First-principles data

compound  space group  theory  remark  energy of mixing from HfZr3O8 and HfTi3O8 in the Amm2 structure [meV/atom]
orthorhombic Hf1 O8 Ti1 Zr2  Amm2  PBEsol  doubtful: the cell and its end members may not have kept one structure  27.12